DFT results

| Formula | Space group | Case | Theory | Mean N–Ga distance over 4 neighbors of the defect N atom in a 64-site cell with one k-point [Å] | Total spin magnetic moment [μ_B] |
|---|---|---|---|---|---|
| zinc-blende gallium monophosphide | F-43m, cubic | N-on-P substitution adjacent to a missing P atom, charge -1, C1 symmetry | DFT-r2SCAN | 2.055 | 0 |